BiSbSeTe2 (R3m)
functional: PBE+D3(BJ)
elastic constant C44: 31.73 GPa
Poisson's ratio (Hill average): 0.240

CoNiGeSi (Pmn21), (010) slab, 5.3 Å slab
functional: r2SCAN
density of states within about 0.2 eV of the Fermi level: 0.842 states/eV per atom

ordered Mg0.2Cd0.4Zn0.4Te (Imm2), (010) slab, 4.5 Å slab
functional: PBE+D3
remark: doubtful: it includes the strain energy of another functional's geometry
surface energy: 0.40 J/m2

ordered InP0.5Sb0.5 (P-4m2), arsenic substitutional on antimony, 1/8 substitution
functional: LDA
calculated gap between filled and empty levels: 0.000 eV

CaCu5-type GdCo5, lutetium substitutional on gadolinium, 1/6 substitution
functional: PBEsol
remark: not the ground state
lattice constant a: 4.834 Å
lattice constant c: 3.903 Å
mean distance from the doped site to its 18 nearest neighbours: 2.971 Å
change in volume per atom: -0.477 %

In5P2As3 (R3m), (11-20) surface, 4.3 Å film
functional: PBE
mean distance to the nearest neighbour: 2.564 Å
distance between the film's outermost nuclei: 2.828 Å
shortest distance between two atoms: 2.513 Å

Ge4NF4Cl (Cm), 2D sheet, 2-layer
functional: rVV10
remark: doubtful
electron affinity: 2.48 eV

ordered MgGe0.5Si0.5O3 (R3)
functional: r2SCAN
calculated widest gap near the Fermi level: 5.131 eV
calculated gap between filled and empty levels: 5.131 eV

MgP2SnS6 (C2), 2D sheet, 1L nanosheet
functional: r²SCAN+rVV10
mean distance to the nearest neighbour: 2.178 Å
height between the outermost atoms: 3.358 Å
lattice constant a: 6.331 Å

diniobium pentoxide (Pmmn), (010) slab, 12.9 Å slab
functional: PBEsol
mean distance to the nearest neighbour: 1.845 Å
distance between the film's outermost nuclei: 10.93 Å
shortest distance between two atoms: 1.760 Å

Li2CaAg3 (P-3m1)
functional: WC
density of states within about 0.4 eV of the Fermi level: 0.375 states/eV per atom

Ca3SnH2 (Cmcm), neutral tin monovacancy, cell size N_atoms = 24
functional: PBEsol
mean outward shift of the defect site's first shell of neighbours: 0.029 Å
largest shift of a host atom: 0.154 Å